Simulation summary

Formula  Symmetry  Functional  CIE 1976 lightness  CIELAB a*  Colour coordinate b*  CIELAB chroma
MoPd$_2$Au$_2$  #164  DFT-r2SCAN  82  1  1  1
Mg$_2$IrAu  #225  DFT-r2SCAN  84  1  6  7
Y$_2$Ir$_3$CuGa$_4$  #115  DFT-r2SCAN  77  6  -1  6
LaIr$_4$Si$_2$  #136  DFT-r2SCAN  78  -1  -3  3
YNiGe$_3$  #107  DFT-r2SCAN  82  1  1  1
Hf4GaC3  P63/mmc  DFT-r2SCAN  76  2  6  7
WPd$_6$Au  #123  DFT-r2SCAN  85  1  2  2
Zr10Sn3Sb3  P-62m  DFT-r2SCAN  76  -1  2  3
La$_2$NiRh  #11  DFT-r2SCAN  81  1  4  4
LaPd$_4$Cu$_2$Al  #166  DFT-r2SCAN  79  2  6  6
Pd8Cu  I4/mmm  DFT-r2SCAN  87  1  2  3
Nb$_5$Rh$_6$Cu  #71  DFT-r2SCAN  82  1  0.00  1
ScPt6Sn  P4/mmm  DFT-r2SCAN  80  2  -6  7
Pt4BiP  C2/m  DFT-r2SCAN  78  0.00  2  2
Sr$_2$Ni$_4$SnSb$_3$  #115  DFT-r2SCAN  69  7  11  13
Hf4Sn2CN  P-3m1  DFT-r2SCAN  75  1  -3  3
Ca$_4$PdPt  #15  DFT-r2SCAN  82  -4  24  24
AuScSnTe$_3$  #63  r²SCAN+rVV10  77  0.00  1  1
La$_5$Cu$_4$AuAl$_{15}$  #107  DFT-r2SCAN  81  0.00  2  2
HfTiB$_3$  #63  DFT-r2SCAN  77  0.00  1  1
La$_3$NiPd  #11  DFT-r2SCAN  81  -1  6  6
CaPdAgIn  #216  DFT-r2SCAN  90  -1  25  25
Ta3NbMo8  Immm  DFT-r2SCAN  79  3  -3  4
BaZnBiAs  I4/mmm  r²SCAN+rVV10  60  11  -9  14